Computed values

formula	space group	functional	formation energy [eV per atom]
Cu2AsPS4	Pmn21	r2SCAN	-0.17
barium scandium ruthenium antimonide BaSc2RuSb	I4/mmm	r2SCAN+rVV10	-0.91
ordered CuGaAl2Te0.5S4.5	P1	r2SCAN	-0.93
nickel palladium gallium sulfide Ni7PdGa16S32	C2/m	r2SCAN+rVV10	-0.73